DFT results

r2SCAN meta-GGA gives Fe2SiSe4 (space group Pnma) (remark: without scattering by spins) a lattice thermal conductivity along the a axis at 300 K from the Boltzmann transport equation with r2SCAN of 1.50 W/(m·K), a κ<sub>L</sub> along b at 300 K (r2SCAN, phonon BTE) of 2.17 W/(m·K), a lattice thermal conductivity along the c axis at 300 K (BTE, r2SCAN) of 2.71 W/(m·K), a mean κ<sub>lat</sub> at 300 K with no phonon–isotope scattering (r2SCAN phonon BTE) of 2.16 W/(m·K) and a κ<sub>L</sub> along the highest-κ direction at 300 K (r2SCAN, BTE) of 2.71 W/(m·K).
r2SCAN meta-GGA gives In<sub>2</sub>Ti<sub>3</sub> (space group R-3m) (remark: the magnetic order is undecided) a magnetic moment of 0.00 μB per atom.
r2SCAN+rVV10, from the Fermi surface gives Ti2NbO6 (space group P-31m) an average plasma frequency ω<sub>p</sub> of 1.79 eV.
Eliashberg theory (on r2SCAN's linear response, with PBEsol's spin-orbit correction) predicts that PtMg<sub>2</sub>Y (space group Cmcm) has a r2SCAN electronic specific heat coefficient γ, including any spin-orbit correction of 6.87 mJ/(mol K²), an anisotropic Eliashberg T<sub>c</sub> (r2SCAN, with any spin-orbit correction) of 0.0 K, a λ<sub>e</sub>-ph of 0.34, a superconducting critical temperature T<sub>c</sub> from the isotropic Eliashberg equations of 0.0 K, a r2SCAN λ⟨ω²⟩ with spin-orbit correction where applied of 94 meV² and an Allen-Dynes logarithmic average frequency ω<sub>ln</sub> (r2SCAN, any SOC correction included) of 12.6 meV.
r2SCAN+rVV10 predicts that AuGeTe (space group P3m1) has a degree of current spin polarization (negative when minority-spin dominated) of 0.00 %, a square root of the Fermi-surface average of v_F² of 11.72 10⁵ m/s, a minimum plasma frequency over all directions of 7.22 eV, a ρλ product of 10.4 10⁻¹⁶ Ω m², a best-axis resistivity scaling figure of merit ρ<sub>0</sub> × λ of 10.0 10⁻¹⁶ Ω m² and a worst-axis ρλ product of 11.0 10⁻¹⁶ Ω m².
r2SCAN meta-GGA gives Pt<sub>3</sub>Fe<sub>5</sub> (space group P4/mmm) a formation energy per atom of -0.23 eV/atom.
r2SCAN meta-GGA gives ordered Zr<sub>4.5</sub>Ti<sub>0.5</sub>In (space group Pmmm) a bulk modulus B of 92 GPa.
ensemble Monte Carlo (on r2SCAN's valleys corrected by HSE06) gives ScCuBaSe<sub>3</sub> (space group Cmcm) an electron v<sub>avg</sub> from x = 0 to 50 nm under an applied field of 100 kV/cm of 0.73 10⁷ cm/s and an electron drift velocity under an applied field of 100 kV/cm of 0.77 10⁷ cm/s.
r2SCAN+rVV10 predicts that the (10-10) surface of Dy (space group P63/mmc) has a surface energy γ of 1.26 J m-2.
PBEsol, with the gap widened to HSE06's gives AlZn<sub>2</sub>CuSe<sub>4</sub> (space group I-42m) an optical dielectric constant ε<sub>∞</sub> with the gap opened to match HSE06 of 6.3 and a static dielectric constant ε<sub>0</sub> with a scissor correction to the HSE06 gap of 8.9.
r2SCAN+rVV10 predicts that Hg8Bi (space group I4/mmm) has a V/N of 25.3 Å³ per atom.
HSE06 hybrid DFT predicts that MgCd2Te3 (space group Cc) has a lattice contribution to the thermal conductivity at 300 K, maximum over all directions (Boltzmann transport, HSE06) of 4.92 W/(m·K).